Calculated properties

Task: estimate the transition-state theory on r2SCAN+rVV10 result for the reaction O-H* + RuCp2 → O-Ru(C5H5)* + CpH (RuCp2 = bis(cyclopentadienyl)ruthenium) at a full inhibitor layer of butylphosphonic acid (bound by BuPO3H2 + OH* → PC4H10O3* + H2O; 3.4 per nm²), less one molecule per cell, on amorphous SiO2 with 4.1 OH per nm² (1.45 nm² cell, gas at 10 Pa) (remark: not checked against measurements; an unconfirmed saddle; one patch of a glass that a learned potential made; the separated products may be too high; the slab has a lower form; with estimated vibrations).
Answer: log10(r_net / s⁻¹) per site at 150 °C, competing reactions neglected -19.1, log10(r_net / s⁻¹) per site at 250 °C, competing reactions neglected -14.9 and log10(r_net / s⁻¹) per site at 350 °C, competing reactions neglected -12.5